{"compound": "La3LuO6", "space_group": "Cm", "system": "(010) slab, 7.7 Å film", "method": "r2SCAN+D3(BJ)", "electron affinity [eV]": 0.99}
{"compound": "In3GaAlP5", "space_group": "Imm2", "system": "(010) slab, 4.0 Å film", "method": "r²SCAN", "electron affinity [eV]": 3.64}
{"compound": "KYF4", "system": "film, in (11-20) orientation,, about 8 Å thick (on the ordered crystal's own axes), with Rb for the outermost K", "method": "HSE06@PBE", "electron affinity [eV]": 0.91}
{"compound": "Al3PAs2", "space_group": "P3m1", "system": "(11-20) slab, 9.9 Å film", "method": "GGA-PBEsol", "electron affinity [eV]": 4.71}